DFT results

We ran WC on alpha-caustic soda (space group No. 63) (remark: doubtful) and found that its directional harmonic mean hole mass ⟨1/mh*⟩⁻¹ is 1.397 m_0.

When polar orthorhombic zirconium(IV) oxide ((100) biaxial strain, ε∥ = +2%, ε⊥ = 0) is calculated with LDA, the directional harmonic mean hole mass ⟨1/mh*⟩⁻¹ is 1.732 m_0.

We ran LDA (VWN) on In2ClI (space group No. 38) (+1.2% equibiaxial strain in (001)) and found that its directional harmonic mean hole mass ⟨1/mh*⟩⁻¹ is 0.344 m_0.

When Pb2SnTiO6 (space group No. 160) is calculated with PBE, the directional harmonic mean hole mass ⟨1/mh*⟩⁻¹ is 0.778 m_0.

When ZrTiCl8 (space group No. 3) (+1% equibiaxial strain in (001)) is calculated with LDA (remark: doubtful), the directional harmonic mean hole mass ⟨1/mh*⟩⁻¹ is 1.817 m_0.

We ran PBEsol on In4GaAlN6 (space group Cm) (-3.6% uniaxial strain along [100], other dimensions held) and found that its directional harmonic mean hole mass ⟨1/mh*⟩⁻¹ is 0.247 m_0, its strain energy is 15.42 meV atom⁻¹ and its applied uniaxial stress (σ > 0 for tension) is -9.607 GPa.

When As2Se3 (diarsenic triselenide) (space group No. 12) (-1% uniaxial strain parallel to [001]) is calculated with PBE+D3(BJ) (remark: doubtful: the k-points may have missed a band edge, or a crossing of bands), the directional harmonic mean hole mass ⟨1/mh*⟩⁻¹ is 0.228 m_0.

When a 2D sheet of Bi2S3 (bismuth sulphide) (-1% equibiaxial in-plane strain) is calculated with SCAN (remark: doubtful), the directional harmonic mean hole mass ⟨1/mh*⟩⁻¹ is 0.600 m_0.

When CrSi2 (chromium disilicide) (space group No. 181) (ε = +2.4% along [0001], all other strain components zero) is calculated with rSCAN, the directional harmonic mean hole mass ⟨1/mh*⟩⁻¹ is 1.214 m_0, the strain energy is 8.222 meV atom⁻¹ and the applied uniaxial stress (σ > 0 for tension) is 9.507 GPa. Experimentally, unstrained CrSi2 (C40, P6222) has a hole mass of 5 m_e (density-of-states, approximate).

We ran optB88-vdW on CsRbClI (space group P4mm) (remark: doubtful) and found that its directional harmonic mean hole mass ⟨1/mh*⟩⁻¹ is 1.381 m_0.

We ran PBEsol on Li2SeO4 (lithium selenate) (space group No. 63) (cell parameters taken from Li2SO4) and found that its directional harmonic mean hole mass ⟨1/mh*⟩⁻¹ is 1.908 m_0.

When zinc-blende aluminum monophosphide is calculated with PBEsol, the directional harmonic mean hole mass ⟨1/mh*⟩⁻¹ is 0.343 m_0.